Computed values

At the r²SCAN-D4//ωB97X-D3(BJ) level, gaseous IrOCl2⁻ (triplet, anion of: dichlorooxoiridium) (remark: the singlet is spin-contaminated, so the true gap is probably about twice this) shows an E(singlet) − E(triplet) of 0.23 eV.